r²SCAN on HSE06 geometries gives a beryllium–magnesium defect pair (BeC–MgC) in cubic C (No. 227) (charge 0, spin 1, about C3v symmetry, nucleus: C with 4 C at 1.49 to 1.55 Å, 1.49 Å from the atom with the most spin, mean of 3 alike) (remark: in a test radical the isotropic part was over 25% off the all-electron value) an isotropic ¹³C hyperfine coupling constant of -8.09 MHz and an axial component b of the carbon-13 hyperfine tensor (A∥ = a + 2b) of 0.76 MHz.
r²SCAN gives an In atom (bonded to 5 O; to 6 O without the defect; 2.74 Å from the defect) at an O vacancy holding one H (charge +1; as H on metal; the missing O was bonded to 4 In and 1 Zn; nearest metals Zn at 2.1 Å, In at 2.3 Å, In at 2.3 Å, In at 2.5 Å and In at 2.7 Å) in amorphous In-Zn oxide (In:Zn = 2:1) (remark: not checked against measurements; a learned potential made the glass; without the cell's charged background, about 0.2 eV higher per unit of positive charge; with the core hole its sign may differ) an In 1s binding energy shift without final-state effects, relative to the In average in the defect-free film of 0.16 eV and a ΔE_B(In 1s, initial state) with respect to the same site in the defect-free cell of 0.23 eV.
r²SCAN+rVV10 gives tetragonal (P42/nmc) Hf0.75Zr0.25O2 doped with 3.12 at.% Ti (cation basis) (zero stress, one Hf23Zr8TiO64 special quasirandom structure (SQS)) a mass density ρ of 9.272 g/cm^3 and an effective frequency of the polar lattice vibrations of 164 cm-1.
PBEsol + non-self-consistent spin-orbit coupling on rescaled r²SCAN geometries gives W2N (I41/amd) (remark: not checked against measurements) a bulk ballistic G/A along [001] (T = 300 K) of 0.707 ×10¹⁵ S/m².